{"compound": "aphthitalite (K1.5Na0.5SO4)", "system": "+2.4% equibiaxial strain in (10-10)", "method": "PBEsol", "remark": "doubtful", "harmonic mean of the directional hole effective masses [m₀]": 4.439}
{"compound": "Pd4SiGe", "space_group": "P-6m2", "method": "PET-OMat-S (machine-learned potential)", "atomic volume [Å³ per atom]": 14.9}